Compound	Symmetry	Case	Functional	Computed band gap [eV]
Ca3SeC3	P-6m2	-	DFT-r2SCAN	1.45
GeSb2S4	R-3m	-	DFT-HSE06	0.78
MgZn4SeTe4	R3m, rhombohedral	at 2 GPa	PBEsol+U	1.03
GaAsSSe3	P1, triclinic	-	r2SCAN0	2.96
Ti3Pt3Ge2Si	P3m1	-	MS2	1.10
HfZr3C	Pm-3m	-	HISS	0.00
Ca2ZnO3	Pnma, orthorhombic	-	evGW0@r2SCAN	5.12
Mg3Rh4Al	P4/mmm	-	BLYP	0.00